DFT results

Cu4Au3 (space group I4/mmm) / r²SCAN / absorption of a small sphere in water (400 to 700 nm): 29 μm²/μm³ / absorption of a small sphere in water (700 to 1350 nm): 1.7 μm²/μm³
Au3Ga2Bi2 (space group C2/m) / r²SCAN / absorption of a small sphere in water (400 to 700 nm): 14 μm²/μm³ / absorption of a small sphere in water (700 to 1350 nm): 3.6 μm²/μm³
Mg14AlSn (space group Amm2) / r²SCAN / absorption of a small sphere in water (400 to 700 nm): 5.2 μm²/μm³ / absorption of a small sphere in water (700 to 1350 nm): 1.2 μm²/μm³
Cs4TlPb3F12 (space group Im-3m) / r²SCAN / absorption of a small sphere in water (400 to 700 nm): 0.94 μm²/μm³ / absorption of a small sphere in water (700 to 1350 nm): 6.2 μm²/μm³
Sc3Co2Si4 (space group C2/m) / r²SCAN / absorption of a small sphere in water (400 to 700 nm): 15 μm²/μm³ / absorption of a small sphere in water (700 to 1350 nm): 5.9 μm²/μm³
LaMg2InSn (space group I4mm) / r²SCAN / absorption of a small sphere in water (400 to 700 nm): 16 μm²/μm³ / absorption of a small sphere in water (700 to 1350 nm): 6.2 μm²/μm³
CaZn6Ga2 (space group P4/mmm) / r²SCAN / absorption of a small sphere in water (400 to 700 nm): 9.0 μm²/μm³ / absorption of a small sphere in water (700 to 1350 nm): 4.1 μm²/μm³
DyIr2Si2 (space group P4/nmm) / r²SCAN / absorption of a small sphere in water (400 to 700 nm): 18 μm²/μm³ / absorption of a small sphere in water (700 to 1350 nm): 6.6 μm²/μm³
Nb14WPt (space group Cmmm) / r²SCAN / absorption of a small sphere in water (400 to 700 nm): 12 μm²/μm³ / absorption of a small sphere in water (700 to 1350 nm): 3.4 μm²/μm³
TaVMo2B4 (space group Amm2) / r²SCAN / absorption of a small sphere in water (400 to 700 nm): 14 μm²/μm³ / absorption of a small sphere in water (700 to 1350 nm): 5.1 μm²/μm³
Ca3Cu7Ge4 (space group Imm2) / r²SCAN / absorption of a small sphere in water (400 to 700 nm): 16 μm²/μm³ / absorption of a small sphere in water (700 to 1350 nm): 5.4 μm²/μm³
Ca3Rh2 (space group R-3) / r²SCAN / absorption of a small sphere in water (400 to 700 nm): 21 μm²/μm³ / absorption of a small sphere in water (700 to 1350 nm): 6.6 μm²/μm³
W2RhIr2B5 (space group Imm2) / r²SCAN / absorption of a small sphere in water (400 to 700 nm): 12 μm²/μm³ / absorption of a small sphere in water (700 to 1350 nm): 4.3 μm²/μm³
Zr2MoIr (space group Fm-3m) / r²SCAN / absorption of a small sphere in water (400 to 700 nm): 8.8 μm²/μm³ / absorption of a small sphere in water (700 to 1350 nm): 4.9 μm²/μm³
Na2Au (space group I4/mcm) / r²SCAN / absorption of a small sphere in water (400 to 700 nm): 57 μm²/μm³ / absorption of a small sphere in water (700 to 1350 nm): 4.1 μm²/μm³
NbPt6Cu (space group P4/mmm) / r²SCAN / absorption of a small sphere in water (400 to 700 nm): 8.6 μm²/μm³ / absorption of a small sphere in water (700 to 1350 nm): 2.9 μm²/μm³
Ac4AuS7 (space group C2/m) / r²SCAN+rVV10 / absorption of a small sphere in water (400 to 700 nm): 2.7 μm²/μm³ / absorption of a small sphere in water (700 to 1350 nm): 7.7 μm²/μm³
CuAg2Zn6 (space group Cmmm) / r²SCAN / absorption of a small sphere in water (400 to 700 nm): 13 μm²/μm³ / absorption of a small sphere in water (700 to 1350 nm): 2.1 μm²/μm³
CsPa2O6 (space group Fd-3m) / r²SCAN / absorption of a small sphere in water (400 to 700 nm): 3.9 μm²/μm³ / absorption of a small sphere in water (700 to 1350 nm): 13 μm²/μm³
Ag3Ga8Al2 (space group C2/m) / r²SCAN / absorption of a small sphere in water (400 to 700 nm): 7.0 μm²/μm³ / absorption of a small sphere in water (700 to 1350 nm): 2.1 μm²/μm³
CaAu6In (space group Pm-3) / r²SCAN / absorption of a small sphere in water (400 to 700 nm): 22 μm²/μm³ / absorption of a small sphere in water (700 to 1350 nm): 3.8 μm²/μm³
Sr2Au6GaSi (space group R-3m) / r²SCAN / absorption of a small sphere in water (400 to 700 nm): 25 μm²/μm³ / absorption of a small sphere in water (700 to 1350 nm): 5.4 μm²/μm³
RhSi4P4 (space group P1) / r²SCAN / absorption of a small sphere in water (400 to 700 nm): 4.2 μm²/μm³ / absorption of a small sphere in water (700 to 1350 nm): 11 μm²/μm³
Rh3PdSb2 (space group Pmc21) / r²SCAN / absorption of a small sphere in water (400 to 700 nm): 15 μm²/μm³ / absorption of a small sphere in water (700 to 1350 nm): 4.6 μm²/μm³
Ir2PdZn9 (space group P4/mmm) / r²SCAN / absorption of a small sphere in water (400 to 700 nm): 26 μm²/μm³ / absorption of a small sphere in water (700 to 1350 nm): 2.7 μm²/μm³
MgIr2Ge2 (space group P4/nmm) / r²SCAN / absorption of a small sphere in water (400 to 700 nm): 17 μm²/μm³ / absorption of a small sphere in water (700 to 1350 nm): 5.4 μm²/μm³
Nb6Rh5Ir (space group Immm) / r²SCAN / absorption of a small sphere in water (400 to 700 nm): 9.4 μm²/μm³ / absorption of a small sphere in water (700 to 1350 nm): 5.2 μm²/μm³
BaLaMg2Rh (space group P4/mmm) / r²SCAN / absorption of a small sphere in water (400 to 700 nm): 21 μm²/μm³ / absorption of a small sphere in water (700 to 1350 nm): 8.3 μm²/μm³
YAg2Au8 (space group C2/m) / r²SCAN / absorption of a small sphere in water (400 to 700 nm): 24 μm²/μm³ / absorption of a small sphere in water (700 to 1350 nm): 3.3 μm²/μm³
Pd2Cu2P (space group Ccc2) / r²SCAN / absorption of a small sphere in water (400 to 700 nm): 14 μm²/μm³ / absorption of a small sphere in water (700 to 1350 nm): 6.9 μm²/μm³
Gd2YN3 (space group P-3m1) / r²SCAN / absorption of a small sphere in water (400 to 700 nm): 10 μm²/μm³ / absorption of a small sphere in water (700 to 1350 nm): 4.1 μm²/μm³
YAg8Zn4 (space group I4/mmm) / r²SCAN / absorption of a small sphere in water (400 to 700 nm): 25 μm²/μm³ / absorption of a small sphere in water (700 to 1350 nm): 2.4 μm²/μm³